HSE06 run on 2H-aluminum nitride, sulfur–vacancy complex (S(N)–V(N)), charge +1, spin 1/2, about C1 symmetry, nucleus: N with 4 Al at 1.87 to 1.89 Å, 3.27 Å from the atom with the most spin, mean of 2 alike finished: nitrogen-14 hyperfine interaction tensor eigenvalue closest to zero = 13.3 MHz, intermediate-magnitude principal value of the ¹⁴N hyperfine tensor = 13.4 MHz, ¹⁴N HFC tensor principal value of greatest magnitude = 19.7 MHz, core polarisation term of the ¹⁴N isotropic HFCC = -1.77 MHz
HSE06 run on hexagonal boron nitride, carbon–silicon complex (C(B)–Si(B)), at the measured lattice, charge +1, spin 1/2, about C1 symmetry, nucleus: N with 2 B at 1.43 to 1.44 Å and 1 Si at 1.68 Å, 1.68 Å from the atom with the most spin finished: nitrogen-14 hyperfine interaction tensor eigenvalue closest to zero = 14.0 MHz, intermediate-magnitude principal value of the ¹⁴N hyperfine tensor = 14.4 MHz, ¹⁴N HFC tensor principal value of greatest magnitude = 25.7 MHz, core polarisation term of the ¹⁴N isotropic HFCC = -3.36 MHz
HSE06 run on wurtzite gallium nitride, calcium–magnesium complex (Ca(Ga)–Mg(Ga)), charge 0, spin 1, about C1 symmetry, nucleus: N with 2 Ga at 1.93 Å, 1 Mg at 2.09 Å and 1 Ca at 2.23 Å, with the most spin finished: nitrogen-14 hyperfine interaction tensor eigenvalue closest to zero = -6.15 MHz, intermediate-magnitude principal value of the ¹⁴N hyperfine tensor = -6.25 MHz, ¹⁴N HFC tensor principal value of greatest magnitude = 49.0 MHz, core polarisation term of the ¹⁴N isotropic HFCC = -18.6 MHz